[RPBE] germanium dangling bond with three silicon neighbors near the interface between SiO2 and relaxed Si0.75Ge0.25(001), 0.5 Å into the Si0.75Ge0.25 from interface 2, total charge 0, reaction: Ge• + HCl → Ge-Cl + H (remark: one path at one site in one model; not checked against measurements): reaction energy from isolated reactants to isolated products = 1.76 eV
[DFT (r2SCAN)] undercoordinated Si atom with three Si neighbours near the interface of a HfO2/SiO2 stack on Si(001), 0.6 Å into the Si from interface 4, the lower (001) face of Si against SiO2, total charge 0, reaction: Si• + HF → Si-F + H (remark: one path at one site in one model; not checked against measurements): reaction energy from isolated reactants to isolated products = 0.51 eV